Calculations on tricarbonyl(1,3-cyclohexadiene)ruthenium adsorbed on Cu<sub>2</sub>O(100) slab with 5.6 bridge-bonded OH per nm² (native Cu oxide model) (1.43 nm² surface unit cell, gas-phase pressure of 10 Pa) with transition-state theory on HSE06-D3(BJ)//r2SCAN+rVV10 (remark: not checked against measurements) yield a log10 of the equilibrium fractional coverage by the intact molecule at 250 °C, ignoring reactions of -6.2.
With transition-state theory on r2SCAN+rVV10, we obtain for Si2H6 adsorbed on Si0.5Ge0.5(100)-(2×1), with one H on each dimer atom (1.22 nm² cell, gas at 10 Pa) (remark: not checked against measurements; one random arrangement of the alloy) a log10 of the equilibrium fractional coverage by the intact molecule at 250 °C, ignoring reactions of -8.7.
With transition-state theory on optB88-vdW//r2SCAN+rVV10, we obtain for HfCl4 adsorbed on a full inhibitor layer of benzenethiol (bound by PhSH → C6H5S* + ½ H2; 5.4 per nm²), less one molecule per cell, on clean Cu(111) surface (1.48 nm² surface unit cell, gas-phase pressure of 10 Pa) (remark: not checked against measurements; with estimated vibrations) a log10 of the equilibrium fractional coverage by the intact molecule at 250 °C, ignoring reactions of -9.1.
With transition-state theory on ωB97M-V//r2SCAN+rVV10, we obtain for MoO2Cl2 adsorbed on a full inhibitor layer of (dimethylamino)trimethylsilane (bound by SiMe3(NMe2) + H* → SiC3H9* + C2H7N; 2.7 per nm²) on amorphous Al2O3 with 7.2 OH per nm² (1.11 nm² cell, gas at 10 Pa) (remark: not checked against measurements; one patch of a glass that a learned potential made; the slab has a lower form; with estimated vibrations) a log10 of the equilibrium fractional coverage by the intact molecule at 400 °C, ignoring reactions of -8.2.